- hydrolysis of the Si–N bond in the SiCN cluster model SiF₃-NHSi(CH₃)₃ by H2O in aqueous solution, neat H₂O, associative path, 3 added explicit H₂O: B3LYP-D4/C-PCM (remark: this method missed its lab check; rough, as its top isn't a saddle; ωB97M-V's Si-N barriers are far below those from measured etch rates) Gibbs energy change at 25 °C on going from the structure at the foot of the ωB97M-V barrier to the one at its top 33.6 kJ mol⁻¹
- thermal ALD of Ni on Ni(111) using Ni(EtCp)2 followed by O₃, doses: 10 Pa for 2 s then 100 Pa for 10 s, with 5 s purges: a mean-field microkinetic model on rev-vdW-DF2 (worse than guessing on published processes) (remark: this model missed its lab check; the growth of metal is probably false, as such processes give oxides; may miss an oxide, with no Hubbard U; the model has no sink for the precursor's carbon, so any that stays limits growth; saturation is unsure, as dense layers rebuild the surface; no growth of Ni, with solid NiO favoured; that may be false, as this functional puts deposition too far uphill) net Ni loading per cycle at T = 100 °C 0.00 atoms/nm²
- AlP (F-43m) with Se on 6.25% of the P sites (1.5×10²¹ cm⁻³), periodic array of neutral dopants, at the undoped r2SCAN lattice, no spin-orbit coupling: DFT-r2SCAN (remark: not checked against measurements) rms electron–impurity matrix element times supercell volume at momentum transfer 1.15 Å⁻¹, 0.00 eV from the band edge 65 eV Å³
- gallium antimonide, Ti-for-Ga substitution (TiGa), total spin moment of 1 μB in the 0 charge state and 2 μB in the -1 charge state: HISS (remark: this method missed its lab check) transition level ε(0/−1) measured from the VBM 0.44 eV, transition level ε(0/−1) measured down from the CBM 0.64 eV
- Cu₂Al₃ (space group P3̄m1), unsupported 1.14-nm-thick nanosheet with (101̄0) faces, made, atomic layers: 10, termination: Al on both faces: DFT-r2SCAN (remark: not checked against measurements) E − E_bulk per atom (0 K, μ of excess atoms set to that of metallic Al) 0.229 eV per atom, excess energy per unit nominal surface area at 0 K with metallic aluminum as the reference for surplus atoms 1.44 J/m2
- Ti-doped Pbcn HfO₂ (12.5 cat.% Ti), lattice-matched to the polar phase's (111) plane under +2% biaxial strain, own minimum-energy orientation, cation disorder from a single Hf₂₈Ti₄O₆₄ SQS: r²SCAN+rVV10 effective coordination number of Ti 5.6, mean Ti bond length 1.961 Å, effective coordination number of Hf 5.8, mean Hf bond length 2.085 Å, effective coordination number of O 2.9, mean O bond length 2.066 Å
- gas-phase ion-pair formation e⁻ + TeMe(NiPr2) → TeMe⁻ + NiPr2⁺ (rearranged) + e⁻: ωB97M-V//ωB97X-D3(BJ) (remark: not checked against measurements) thermochemical threshold at 0 K 4.64 eV
- NiI₂(ads) → NiI(ads) + I(ads) on NiSi(010) (Ni/Si termination, b < a < c): harmonic transition-state theory on rev-vdW-DF2 (remark: this method missed its lab check on barriers) base-10 logarithm of the forward reaction rate constant in s⁻¹ at 200 °C 10.6, base-10 logarithm of the forward reaction rate constant in s⁻¹ at 300 °C 10.9, base-10 logarithm of the forward reaction rate constant in s⁻¹ at 400 °C 11.2, common logarithm of the rate constant of the back reaction in s⁻¹ per site, at 300 °C and unit coverages 9.2